H abstraction from BH3* forming BH2* and H* on Ru(10-15) functionalized with 1.8 acac per nm², 1.69 nm² cell, acac: acetylacetonate by RPBE//rev-vdW-DF2 (remark: the barrier may be too high, as the path starts above the reactants' lowest state; any barrier to entering the layer is left out) => transition-state energy referenced to the vapor-phase reactant -1.84 eV
cobalt (0001) surface, bare before adsorption, with 14.3 × 10¹⁴ Cl atoms/cm² adsorbed, A = 0.63 nm² per surface cell by rev-vdW-DF2//r2SCAN+rVV10 (remark: a rebuilt layer, which a real surface needn't reach; r2SCAN+rVV10 missed its lab check on level shifts) => work function (WF) 6.57 eV, ΔΦ relative to the unmodified surface 1.33 eV
AlCl3 on Al/Ni-terminated NiAl(110) with preadsorbed Cp (3.7 nm⁻²), lateral cell area: 1.64 nm² by optB88-vdW//rev-vdW-DF2 (remark: the same calculation in rev-vdW-DF2 missed its lab check on clean surfaces; an adsorbed state may be short-lived; the clean surface's cell may differ in width; it binds differently on the clean surface) => shift in adsorption energy vs. the clean surface (positive if weaker) 0.42 eV
insertion RhH(CO)4(g) + SiCl2(g) → Rh(SiHCl2)(CO)4(g) by transition-state theory with Eckart tunneling on PW6B95-D3(BJ)//ωB97X-D3(BJ) (remark: the same calculation in ωB97M-V missed its lab check on rates; may be far slower at low pressure) => log10 of the high-pressure-limit rate constant (cm³ molecule⁻¹ s⁻¹) at 100 °C -22.0, log10 of the high-pressure-limit rate constant (cm³ molecule⁻¹ s⁻¹) at 200 °C -20.5, log10 of the high-pressure-limit rate constant (cm³ molecule⁻¹ s⁻¹) at 300 °C -19.5, log10 of the high-pressure-limit rate constant (cm³ molecule⁻¹ s⁻¹) at 400 °C -18.8
B/P co-doped amorphous silica (3 B and 2 P per 14 Si, Si28B6P4O75 supercell), reaction P=O + H2 → P(H)-OH of one molecule with one P=O bond, at one 1.46 Å bond picked for a low transition state, with the attacked P bonded to O at 1.46, O at 1.55, O at 1.57 and O at 1.57 Å, and the double bond's O to 1 P by r2SCAN+rVV10 (remark: barely checked against measurements; the glass is a bond-switching model; probably about 0.2 eV too low, to judge by coupled cluster on molecules; the highest of 2 saddles; a higher saddle may lie on the way) => ΔE‡ (relative to the separated gas molecule and glass) 1.47 eV, reaction barrier measured from the molecule's most stable state beside the bond 1.25 eV
PtAl [P213], free-standing 0.73 nm thick (100) film, 6 atomic layers, both faces Al/Pt-terminated and cut 0.92 Å above the next Al/Pt layer, with 4.2 H atoms/nm² adsorbed in an ordered layer on the top face by PBEsol + non-self-consistent spin-orbit coupling on rescaled r2SCAN geometries => DOS(EF) normalised by the number of atoms in the conductor 0.285 states/(eV atom)
amorphous multicomponent oxide with In, Ga and Zn cations in a mole ratio of 5:1:6, In atom (bonded to 5 O; to 6 O without the defect; 3.50 Å from the defect) at interstitial H (charge -1; as a hydroxyl; nearest metals In at 2.7 Å, Zn at 2.7 Å, Ga at 2.8 Å, Zn at 2.8 Å and Zn at 3.3 Å) by r²SCAN (remark: such values missed their lab check, which had only other elements; a learned potential made the glass; it may ionize in a larger cell; metals trap two of the electrons, and in HSE06 such forms are almost never as stable as charge +1) => nuclear quadrupole interaction constant C_Q(¹¹⁵In) -290 MHz, η (EFG) 0.36
polar o-Hf0.5Zr0.5O2 co-doped on the cation sublattice with Sr (6.25%) and W (6.25%), unstressed, a single quasi-random Hf14Zr14Sr2W2O64 supercell, uniform P reversal in which polar and spacer layers trade places by LDA (remark: not checked against measurements) => ferroelectric switching barrier 30.1 meV per formula unit, energy of the polarization-reversed state with respect to the starting state, for a fixed dopant arrangement -6.4 meV per formula unit, spontaneous polarization Ps (half the switched charge along c) 55.3 μC/cm²
hafnon (hafnium silicate), P-La pair (P_{Si}–La_{Hf}), charge -1, spin 1/2, about C1 symmetry, nucleus: Hf with 8 O at 2.11 to 2.27 Å, 3.68 Å from the atom with the most spin by DD-PBE0 on HSE06 geometries (remark: this charge is never the stable one; the isotropic part lacks core polarization) => Hf-177 isotropic HFCC 6.63 MHz, axial part (A∥ − A_iso)/2 of the ¹⁷⁷Hf hyperfine tensor 0.51 MHz
otherwise bare GaP(110) surface, reaction Al(CH3)2* → AlCH3* + CH3* (decomposition of an adsorbed fragment; the group's CH3 moves to a surface Ga atom that is bonded to its site, and its Al atom bonds to a surface P atom that is two bonds from its site) at two bonded surface atoms (Ga-CH3 and P-Al(CH3)2), lateral cell size 1.25 nm² by HSE06-D3(BJ)//r2SCAN+rVV10 (remark: its k-points omit Γ, so the gap may be too wide; the surface rearranged as it relaxed) => computed band gap of the thin slab at the transition state (surface states included) 2.39 eV, computed band gap of the thin slab with adsorbed products (surface states included) 2.46 eV
the reaction Ni(CH2CHCH2)2* + H* → Ni(CH2CHCH2)* + CH3CHCH2* on Ni-terminated δ-Ni2Si(100) (axes b < a < c) precovered with 7.6 H per nm², 1.05 nm² cell by optB88-vdW//rev-vdW-DF2 (remark: the same calculation in rev-vdW-DF2 missed its lab check on clean surfaces' barriers; the layer rearranges into a higher form than its reference, and a lower one may exist) => activation energy relative to the separately adsorbed reactants 0.77 eV
cubic Al3InAs4 [P-43m], Cr interstitial, atomically ordered alloy by r2SCAN with HSE06 band edges (remark: a lower state may be missing; a charge may not be stable; a further charge may be stable) => most positive stable charge state 2 e
2×2-reconstructed InN(0001) surface with N adatoms and H coverage, reaction CH3(g) + H* → CH4(g) (abstraction by a radical) at a surface N adatom, lateral cell area of 1.30 nm² by transition-state theory on r2SCAN+rVV10 (remark: this method missed its lab check on barriers; a higher saddle may lie on the way; the barrier may be largely the molecule's release from another site) => log₁₀ of the rate of crossing the barrier from the gas, per free site, in s⁻¹, at p = 1 Torr and T = 400 °C 1.7, log₁₀ of the rate of crossing the barrier from the gas, per free site, in s⁻¹, at p = 1 Torr and T = 550 °C 2.2, log₁₀ of the rate of crossing the barrier from the gas, per free site, in s⁻¹, at p = 1 Torr and T = 700 °C 2.5
bare Mo(110), ordered monolayer of the sulfonic acid C6H6O3S (R-SO3H → RSO3* + ½ H2, R = phenyl), 4.77 molecules per nm², 2 per cell by BEEF-vdW on rev-vdW-DF2 geometries (remark: not checked against measurements) => average reaction energy per adsorbate (uncoated surface and gas as reference, negative = favourable) -2.36 eV, WF of the uncoated surface 4.80 eV
(100) LiF, ligand transfer F* + BCl3 → Cl* + BFCl2, which hands Cl to a top Li atom (originally bonded to 5 F), A = 1.18 nm² per surface cell by HSE06-D3(BJ)//r2SCAN+rVV10 (remark: r2SCAN+rVV10 missed its lab check on barriers; a lower path may exist; the saddle may be that of another motion) => energy barrier from the adsorbed state 0.52 eV, apparent activation barrier relative to the separated reactants -0.50 eV, reverse barrier (from the adsorbed state) 0.49 eV
amorphous In-Zn oxide (In:Zn = 1:1), Zn atom (neighbours O at 1.93, 1.97 and 2.06 Å; H at 1.70 Å; nearest metal Zn at 2.79 Å; 1.7 Å from the defect) at an O vacancy holding two H (charge +2; as one H on metal and a hydroxyl; the missing O was bonded to 2 In and 2 Zn; nearest metals Zn at 1.9 Å, In at 2.1 Å, Zn at 2.6 Å, In at 3.0 Å and In at 3.6 Å) by HSE06 on r2SCAN geometries (remark: such values missed their lab check; a learned potential made the glass; the sign means little, as η is near 1) => ⁶⁷Zn quadrupolar coupling constant C_Q 13.4 MHz, η (EFG) 0.94